PW91 run on ZrTi₃Si₃Ge (Pm), (010) plane strained biaxially by -0.75% finished: calculated band gap = 0.0 eV